compound  case  theory  remark  height h above the top non-H atom of the adsorbate-free slab [Å]
bare Cu(111) surface  O atom (in C4CoO4; bonded to C; O-C 1.16 Å; one of 6 alike) of reacted Co2(CO)8 (split into 2 × C4CoO4 (on Cu)), coverage 1.14 per nm²  r²SCAN+rVV10  other products may be lower  2.6